Calculated properties

## AgCuAl2Se4 (space group I-4), at 4 GPa
PBE0-1/3 results
theoretical smallest direct gap: 3.815 eV